formula & symmetry & theory & mean atomic volume [Å³/atom] \\
\hline
tetragonal MgInGaSe$_{4}$ & I$\bar{4}$ & r2SCAN+rVV10 & 26.4 \\
orthorhombic HfPS & Immm & HSE06 & 17.6 \\
rhombohedral Ti$_{2}$TaMo$_{2}$ & R$\bar{3}$m & r2SCAN+rVV10 & 16.3 \\
Ca2BiMnO6 & P-1 & HSE06 & 12.3 \\